Calculated properties

At the level of a mean-field microkinetic model on RPBE//rev-vdW-DF2 (worse than guessing on published processes), thermal ALD of TiSi2 on Si-terminated C49-TiSi2(021) (axes a < c < b) from Ti(N(CH3)2)3Cp, then SiH2I2 (doses: 10 Pa for 2 s then 100 Pa for 10 s, with 5 s purges) (remark: this model missed its lab check; the model has no sink for the precursor's carbon, so any that stays limits growth; some by-products' volatility is assumed; no growth of TiSi2; that may be false, as this functional puts deposition too far uphill) shows a net Si deposition per ALD cycle at 400 °C of 0.00 atoms/nm² and a net Ti deposition per ALD cycle at 400 °C of 0.00 atoms/nm².

At the level of a mean-field microkinetic model on rev-vdW-DF2 (worse than guessing on published processes), thermal ALD of ZrSi₂ on Si-terminated ZrSi₂(021) (axes c < a < b) from ZrF₄, then SiH₃N(CH₃)₂ (doses: 10 Pa for 2 s then 100 Pa for 10 s, with 5 s purges) (remark: this model missed its lab check; saturation is unsure, as dense layers rebuild the surface; no growth of ZrSi2, with solid C favoured; that may be false, as this functional puts deposition too far uphill; growth may be false, as a reactant would probably just condense) shows a net Si deposition per ALD cycle at 200 °C of 0.00 atoms/nm² and a net Zr deposition per ALD cycle at 200 °C of 0.00 atoms/nm².